First-principles data

[r2SCAN+U+rVV10] CuFe2GeC2O4F12 (C2/c): density = 3.31 g/cm³, energy above competing phases = 38 meV/atom
[r2SCAN] ZrRu2O6 (P21/c): density = 6.35 g/cm³, energy above competing phases = 84 meV/atom, cohesive energy = 5.88 eV/atom, states at Fermi level = 0.21 per eV per atom
[r2SCAN+rVV10] CdGaAsO (Pca21): density = 6.25 g/cm³, energy above competing phases = 102 meV/atom, cohesive energy = 3.50 eV/atom, states at Fermi level = 0.15 per eV per atom
[r2SCAN] Cm6NiSb2 (P-62m): density = 11.70 g/cm³, energy above competing phases = -8 meV/atom, cohesive energy = 4.26 eV/atom, states at Fermi level = 0.62 per eV per atom
[r2SCAN] Mg3MoN4 (P-1): density = 4.55 g/cm³, cohesive energy = 4.65 eV/atom
[r2SCAN+rVV10] Cu2MnV3S8 (R3m): density = 4.16 g/cm³, cohesive energy = 4.63 eV/atom, states at Fermi level = 0.317 per eV per atom
[r2SCAN] Li12AgTi5Si6O29 (Cmm2): density = 3.21 g/cm³, energy above competing phases = 21 meV/atom, cohesive energy = 5.73 eV/atom
[r2SCAN+U+rVV10] Bi2VO4 (P2/m): density = 8.36 g/cm³, energy above competing phases = 141 meV/atom, states at Fermi level = 0.08 per eV per atom